{"compound": "HfZrCN", "space_group": "P3m1", "method": "optB88-vdW", "remark": "doubtful: it includes the strain energy of another functional's geometry", "energy of formation [eV/atom]": -1.38}